Calculated properties

crystal, symmetry, system, method, remark, result
GaAl2As3, Cc, Mg on Ga's site, r2SCAN with HSE06 band edges, -, transition level above valence band (0/-1) 0.05 eV; transition level below conduction band (0/-1) 2.03 eV
monoclinic HfO2, P21/c, Lu on Hf's site next to interstitial Cu, HSE06, -, transition level above valence band (+2/+1) 0.85 eV; transition level below conduction band (+2/+1) 4.83 eV; transition level above valence band (+1/0) 2.68 eV; transition level below conduction band (+1/0) 3.01 eV; transition level above valence band (0/-2) 5.02 eV; transition level below conduction band (0/-2) 0.66 eV
ordered inverse spinel magnesium gallate, "P4122, tetragonal", O_i center, r2SCAN with HSE06 band edges, further charges may be stable, transition level above valence band (+1/0) 1.46 eV; transition level below conduction band (+1/0) 3.29 eV; transition level above valence band (0/-1) 4.04 eV; transition level below conduction band (0/-1) 0.71 eV; transition level above valence band (-1/-2) 4.06 eV; transition level below conduction band (-1/-2) 0.70 eV
strontium magnesium fluoride, "Cmc21, orthorhombic", "v_F center, site 4a at 0 0.47 0.39", HSE06, -, transition level above valence band (+1/0) 7.74 eV; transition level below conduction band (+1/0) 1.38 eV; transition level above valence band (0/-1) 7.89 eV; transition level below conduction band (0/-1) 1.24 eV
β-silicon nitride, "P63/m, hexagonal", Si_N-B_Si associate, PBE0, B_Si–Si_N can rearrange into a lower defect, transition level above valence band (+2/+1) 1.90 eV
Ruddlesden-Popper Ba2ZrO4, "I4/mmm, tetragonal", Zr_Ba center, HSE06, further charges may be stable, transition level above valence band (+2/+1) 4.21 eV; transition level below conduction band (+2/+1) 0.39 eV; transition level above valence band (+1/0) 4.46 eV; transition level below conduction band (+1/0) 0.14 eV
La2Ag2O2TeSe, P4mm, F on O's site, HSE06, -, transition level above valence band (+1/0) 2.04 eV; transition level below conduction band (+1/0) 0.01 eV
T2-MgAl2C2, "P-3m1, trigonal", Be_Al center, r2SCAN with HSE06 band edges, -, transition level above valence band (0/-1) 0.02 eV; transition level below conduction band (0/-1) 2.47 eV
KCa4(BO3)3, "Ama2, orthorhombic", "v_O center, site 4b at 0.25 0.03 0.59", DD-RSH-CAM, -, transition level above valence band (+2/0) 5.43 eV; transition level below conduction band (+2/0) 3.11 eV; transition level above valence band (0/-1) 7.59 eV; transition level below conduction band (0/-1) 0.95 eV; transition level above valence band (-1/-2) 7.87 eV; transition level below conduction band (-1/-2) 0.67 eV
monoclinic ZrO2, P21/c, N on O's site next to Sc on Zr's site, PBE0, -, transition level above valence band (+2/+1) 2.17 eV; transition level above valence band (+1/-2) 2.54 eV
NaLi2CuBr4, "I-42m, tetragonal", v_Li center, r2SCAN+rVV10 with HSE06 band edges, further charges may be stable, transition level above valence band (0/-1) 1.30 eV; transition level below conduction band (0/-1) 2.73 eV
chalcopyrite silver aluminium sulfide, -, v_S center, r2SCAN with HSE06 band edges, -, transition level above valence band (+2/0) 0.96 eV; transition level below conduction band (+2/0) 2.20 eV; transition level above valence band (0/-1) 2.64 eV; transition level below conduction band (0/-1) 0.51 eV
olivine-type Ca2SiSe4, -, Si_i center, HSE06, -, transition level above valence band (+4/+2) 0.32 eV; transition level below conduction band (+4/+2) 3.13 eV; transition level above valence band (+2/0) 1.45 eV; transition level below conduction band (+2/0) 2.00 eV; transition level above valence band (0/-1) 2.51 eV; transition level below conduction band (0/-1) 0.95 eV
NdB3O6, C2/c, Co on Nd's site, HSE06, 4f levels left out, transition level above valence band (-2/-4) 6.30 eV; transition level below conduction band (-2/-4) 1.08 eV
Hf3O3N2, "Cm, monoclinic", "v_N center, site 2a at 0.16 0 0.51", HSE06, further charges may be stable, transition level above valence band (0/-1) 4.02 eV; transition level below conduction band (0/-1) 0.41 eV; transition level above valence band (-1/-2) 4.33 eV; transition level below conduction band (-1/-2) 0.10 eV
KBi2CuS4, "Cmc21, orthorhombic", "Pb_Bi center, site 4a at 0 0.35 0.21", r2SCAN with HSE06 band edges, further charges may be stable, transition level above valence band (0/-1) 0.24 eV; transition level below conduction band (0/-1) 1.26 eV
rutile stannic oxide, "P42/mnm, tetragonal", N_O-Al_Sn associate, PBE0, Al_Sn–N_O(+3) has rearranged away from the named sites, transition level above valence band (+4/+3) 1.62 eV; transition level above valence band (+3/-1) 2.15 eV
P2S7, "P21/c, monoclinic", "Br_S center, site 4e at 0.45 0.1 0.62", r2SCAN+rVV10 with HSE06 band edges, -, transition level above valence band (+1/0) 1.56 eV; transition level below conduction band (+1/0) 1.40 eV; transition level above valence band (0/-1) 1.80 eV; transition level below conduction band (0/-1) 1.16 eV
chalcopyrite CdSnAs2, I-42d, C on As's site, r2SCAN+rVV10 with HSE06 band edges, -, transition level above valence band (0/-1) 0.02 eV; transition level below conduction band (0/-1) 0.25 eV
thortveitite-type scandium pyrogermanate, -, Sb_Ge center, DD-RSH-CAM, "The perfect crystal gains by a distortion that a defect or a carrier set off in another calculation, so it is probably unstable at 0 K, and these numbers are for the undistorted form", transition level above valence band (+1/-1) 5.46 eV; transition level below conduction band (+1/-1) 2.57 eV
sodium tetrasulfide, "I-42d, tetragonal", "N_S center, site 16e at 0.12 0.65 0.65", HSE06, -, transition level above valence band (+1/0) 0.68 eV; transition level below conduction band (+1/0) 2.41 eV; transition level above valence band (0/-1) 2.10 eV; transition level below conduction band (0/-1) 0.99 eV
CaHAsO4·H2O, Pbcn, "Cl on O's site, site 8d at 0.11 0.01 0.66", r2SCAN+rVV10 with HSE06 band edges, -, transition level above valence band (+1/-1) 3.88 eV; transition level below conduction band (+1/-1) 2.39 eV
ordered Mg0.4Cd0.6Se, "I-4m2, tetragonal", v_Mg center, HSE06, further charges may be stable, transition level above valence band (+2/0) 0.72 eV; transition level below conduction band (+2/0) 1.53 eV; transition level above valence band (0/-2) 0.99 eV; transition level below conduction band (0/-2) 1.26 eV
BaAgSF, P4/nmm, Sr on Ag's site, HSE06, further charges may be stable, transition level above valence band (+1/0) 2.50 eV; transition level below conduction band (+1/0) 0.02 eV
SrCaZnP2, "Cmc21, orthorhombic", Li_Zn center, HSE06, -, transition level above valence band (0/-1) 0.02 eV; transition level below conduction band (0/-1) 0.98 eV
cubic indium(III) oxide, -, H_i-W_In associate, PBE0, -, transition level above valence band (+4/+3) 2.45 eV
Na3NdSc2Te6, "C2/m, monoclinic", "Mg_Na center, site 2a at 0 0 0", HSE06, 4f levels left out, transition level above valence band (+1/0) 1.49 eV; transition level below conduction band (+1/0) 0.03 eV
SrSnS3, "Pnma, orthorhombic", Sb_Sn center, DD-RSH-CAM, -, transition level above valence band (+1/0) 1.23 eV; transition level below conduction band (+1/0) 0.69 eV; transition level above valence band (0/-1) 1.32 eV; transition level below conduction band (0/-1) 0.60 eV
ZnAsF5, "C2/c, monoclinic", "O_F center, site 8f at 0.22 0.42 0.46", HSE06, -, transition level above valence band (+1/-1) 2.59 eV; transition level below conduction band (+1/-1) 3.95 eV
Ga2TeSe4, I4/m, N on Se's site, r2SCAN+rVV10 with HSE06 band edges, further charges may be stable, transition level above valence band (0/-1) 0.48 eV; transition level below conduction band (0/-1) 1.72 eV
IrSbS, Pbca, S vacancy, r2SCAN with HSE06 band edges, further charges may be stable, transition level above valence band (0/-1) 1.79 eV; transition level below conduction band (0/-1) 0.29 eV
monocalcium aluminate, "P21/c, monoclinic", "Mg_Al center, site 4e at 0.3 0.1 0.89", r2SCAN with HSE06 band edges, -, transition level above valence band (+1/0) 0.92 eV; transition level below conduction band (+1/0) 5.34 eV; transition level above valence band (0/-1) 1.59 eV; transition level below conduction band (0/-1) 4.67 eV